First-principles data

| formula | symmetry | system | functional | result |
|---|---|---|---|---|
| HfGeO4 (hafnium germanate) | Cmmm, #65 | - | revPBE | formation energy -2.3 eV/atom |
| InGa4N5 | R3m, #160 | +3% [11-20]/[1-100] shear strain | DFT-PBE | mean distance to the nearest neighbour 1.976 Å; shortest distance from Ga to its first shell of neighbours 1.939 Å; longest distance from Ga to its first shell of neighbours 2.015 Å |
| CdMnS2 | Cm, #8 | - | DFT-PBEsol | hole mass (harmonic mean over directions) 0.200 m_e; largest spin moment on one atom 4.061 μB |
| La2PbSnO6 | R-3 | - | DFT-HSE06 | calculated smallest direct gap 4.022 eV |